We ran r2SCAN+SOC on Sn2 Y1 Zn1 (P4/nmm, No. 129) (r2SCAN-relaxed structure) and found that its mean Fermi velocity v_F is 8.23 ×10⁵ m/s.